Crystal & System & Theory & Remark & Result \\
\hline
product complex for the gas-phase abstraction reaction VCl4 + SiH3 → VCl3 + SiH3Cl & S = 1 & ωB97X-D3(BJ) & - & S − ΣS(free reactants) at 298 K, 1 bar -134.7 J/(mol K); sum of Hirshfeld charges on the atoms of the first reactant -0.23 e; excess of spin-up over spin-down electrons on the first reactant's atoms 1.99 \\
Heusler Cu2ScAl & - & DFT-PBEsol & not checked against measurements & spin-summed Fermi surface area 25.3 Å⁻²; average Fermi velocity 6.39 ×10⁵ m/s; N(E_F) 0.387 states/(eV atom) \\